Simulation summary

crystal; system; functional; remark; log10 of the uptake rate on Cu(111) over that on SiOCH (150 °C); log10 of the uptake rate on Cu(111) over that on SiOCH (250 °C); log10 of the uptake rate on Cu(111) over that on SiOCH (350 °C)
bare Cu(111) surface versus a methylated amorphous SiO2 surface used to model SiOCH, with 2.8 Si-CH3 and 1.4 OH per nm²; "initial uptake of RuO4 after the inhibitor pivalic acid (100 Pa; a layer with a one-molecule gap in each cell wherever it stays), precursor pressure of 10 Pa"; transition-state theory on optB88-vdW//r2SCAN+rVV10 (no better than guessing on published processes); "r2SCAN+rVV10 missed its lab check on sticking probabilities; first steps on ideal surfaces, not a film's selectivity; one patch of a glass that a learned potential made; the slab may have a lower form; this approach missed its lab check on selectivity; uptake on Cu(111) is rough; uptake on SiOCH may be too low"; 12.0; 10.5; 9.5